First-principles data

| Compound | Space group | Case | Theory | Result |
|---|---|---|---|---|
| niobium trialuminide | I4/mmm | atomic site-swapping disorder, tetragonal D022, degree of long-range order 0.89 on a scale from 0 for random to 1 for ordered | DFT (PBEsol) | typical distance from Nb to the nearest Nb 3.80 Å; typical distance from Nb to the nearest Al 2.71 Å; typical distance from Al to the nearest Al 2.71 Å |
| niobium disilicide | P6<sub>2</sub>22 | randomly distributed Nb_Si substitutional defects, c = 5.8/100 per lattice site, or 9% relative to Si sites only | DFT (PBEsol) | typical distance from Nb to the nearest Nb 2.78 Å; typical distance from Nb to the nearest Si 2.61 Å; typical distance from Si to the nearest Si 2.58 Å |